{"compound": "CaTi2O4-type MgAl2O4", "system": "Ti substituting for Mg (TiMg), 1 of 6 replaced", "method": "GGA-PBEsol", "M_tot per cell [Bohr magnetons]": 1.996, "highest spin magnetic moment among all atomic sites [Bohr magnetons]": 1.363}
{"compound": "cubic BaSi2", "system": "Be substituting for Si (BeSi), 6.25% Be doping", "method": "r²SCAN+D3(BJ)", "remark": "doubtful: the moment doesn't fit the electron count, so bands are partly filled on this k-mesh", "M_tot per cell [Bohr magnetons]": 0.889, "highest spin magnetic moment among all atomic sites [Bohr magnetons]": 0.160}
{"compound": "InNbO4", "space_group": "P2/c", "system": "Zn substituting for Nb (ZnNb), 1 of 4 replaced", "method": "SCAN+rVV10", "M_tot per cell [Bohr magnetons]": 3, "highest spin magnetic moment among all atomic sites [Bohr magnetons]": 0.735}
{"compound": "Ba4Zr3O10", "space_group": "I4/mmm", "system": "Na substituting for Ba (NaBa) (9-fold site), 1 of 8 replaced", "method": "GGA-PBEsol", "remark": "doubtful: the moment doesn't fit the electron count, so bands are partly filled on this k-mesh", "M_tot per cell [Bohr magnetons]": 0.663, "highest spin magnetic moment among all atomic sites [Bohr magnetons]": 0.060}
{"compound": "double perovskite Ca2CoWO6", "system": "neutral W vacancy defect (VW), 40-atom supercell", "method": "r²SCAN", "M_tot per cell [Bohr magnetons]": 14, "highest spin magnetic moment among all atomic sites [Bohr magnetons]": 2.881}
{"compound": "NpOS", "space_group": "P4/nmm", "system": "As substituting for S (AsS), 1 of 8 replaced", "method": "r²SCAN", "M_tot per cell [Bohr magnetons]": 23, "highest spin magnetic moment among all atomic sites [Bohr magnetons]": 2.777}
{"compound": "Rb2GeCl4Br2", "space_group": "I4/mmm", "system": "neutral Ge vacancy, 36-atom cell", "method": "r²SCAN", "M_tot per cell [Bohr magnetons]": 4, "highest spin magnetic moment among all atomic sites [Bohr magnetons]": 0.746}
{"compound": "GaAl6N3P4", "space_group": "R3m", "system": "neutral Al vacancy defect (VAl) (site 5 of 6), 42-atom supercell", "method": "optB88-vdW", "remark": "doubtful", "M_tot per cell [Bohr magnetons]": 0.340, "highest spin magnetic moment among all atomic sites [Bohr magnetons]": 0.031}